DFT results

Task: estimate the r²SCAN result for intermetallic MgTa3Ru4 (I4/mmm).
Answer: elastic shear modulus 113 GPa, E-modulus 293 GPa, Poisson's ratio 0.30, mass per unit volume 13.1 g cm⁻³, inverse volume compressibility 242 GPa and universal anisotropy 0.00

Q: What does r²SCAN+rVV10 shifted to the HSE06 gap give for CsAuUTe3 (Cmcm)?
A: The real part of the refractive index for E ∥ a at 589 nm is 3.46, the real part of the refractive index for E ∥ b at 589 nm is 2.87 and the refractive index n_c at 589 nm is 3.57.

Task: estimate the r²SCAN+rVV10 shifted to the HSE06 gap result for PuP2H8Cl6 (Fm-3m).
Answer: photon energy at which the direct absorption coefficient reaches 10 μm⁻¹ 4.71 eV, direct absorption coefficient at 589 nm 0.00 per μm and ideal PCE at 0.5 μm absorber thickness (direct transitions only) 0.2 %

Q: What does r²SCAN give for intermetallic Hf3NbZn2 (P4/mmm)?
A: The ρλ along the worst axis is 33.2 ×10⁻¹⁶ Ω m².

Task: estimate the r²SCAN+U result for BaMn3(P2O7)2 (P21/c).
Answer: Weiss constant θ -14 K

Q: What does r²SCAN+rVV10 give for C8H22MnSi2 (P-1)?
A: The calculated direct gap E_g^dir is 3.22 eV.

Q: What does r²SCAN give for ZnIn2SnO6 (R3)?
A: The 11 component of the elastic stiffness tensor in Voigt notation is 293 GPa, the 12 component of the elastic stiffness tensor in Voigt notation is 152 GPa, the 13 component of the elastic stiffness tensor in Voigt notation is 104 GPa, the 33 component of the elastic stiffness tensor in Voigt notation is 221 GPa, the 44 component of the elastic stiffness tensor in Voigt notation is 53.8 GPa and the 14 component of the elastic stiffness tensor in Voigt notation is 15.7 GPa.

Q: What does r²SCAN give for Zr3Ru4Zn (P4/mmm)?
A: The L* is 76, the colour parameter a* is 3, the CIE 1976 b* coordinate is 0.00 and the metric chroma C*_ab is 3.

Task: estimate the r²SCAN+U+rVV10 result for the thallium manganese tin bromide Tl3Mn2SnBr9 (P-3m1).
Answer: energy separation to the next valence band of the same spin 0.90 eV

Q: What does r²SCAN give for the zirconium nickel silicide ZrNi15Si4 (P4/mmm)?
A: The DOS at E_F is 0.46 per eV per atom.

Task: estimate the r²SCAN+U result for the rubidium iron oxide Rb5Fe3O6 (I-42d).
Answer: average QTAIM charge of Rb 0.81 e, average QTAIM charge of Fe 1.36 e and average QTAIM charge of O -1.36 e

Task: estimate the r²SCAN result for the potassium lutetium beryllium sulfide KLuBeS3 (Cmcm).
Answer: energy separation between the two highest valence bands 0.00 eV